Computed values

BaRhSbO₆ (P312) was studied in GGA-PBEsol, where its formation energy equals -1.56 eV per atom.
Experiment gives Sn (I41/amd) a mean surface energy of 0.68 J/m² (polycrystal). The (001) surface of bct Sn (I4/mmm) (21.9 Å film) was studied in SevenNet-l3i5 (machine-learned potential), where its surface energy equals 0.21 J/m².
Within PET-OMat-S+D3(BJ) (machine-learned potential), a neutral I-on-Br antisite in Sr2H2BrI (P4mm) (24-atom cell, from the pure elements) is found to have a formation energy of 0.68 eV.
Substitutional Ta on the Nb site in Nb₂In (I4/mmm) (substitution level 1/18) was studied in r²SCAN+rVV10, where its substitution energy equals 0.18 eV.